Calculated properties

According to r²SCAN ΔSCF, a Ca–Li defect pair (Ca_Ga–Li_i) in beta-Ga2O3 (charge 0, on the Ga site with 6 O at 1.94 to 2.07 Å, atom: Li with 3 O at 1.74 to 1.80 Å and 3 Ga at 2.36 to 2.51 Å, part of the defect) (remark: such values missed their lab check, which had only other elements) has a Li 1s BE shift referenced to the lithium-on-gallium defect with charge -2 of 1.54 eV, a Li 1s initial-state CLS vs. Li_Ga (q = -2) of 2.00 eV and a final-state contribution to the Li 1s core-level shift relative to Li on the Ga site in charge state -2 of -0.46 eV.

At the HSE06 ΔSCF on r²SCAN geometries level, a Li–P defect pair (Li_Ga–P_N) in Ga1 N1 (charge -2, atom: Li with 3 N at 2.00 Å and 1 P at 2.23 Å, part of the defect) (remark: such values missed their lab check, which had only other elements) shows a Li 1s BE shift referenced to the lithium-on-gallium defect with charge -2 of -0.02 eV.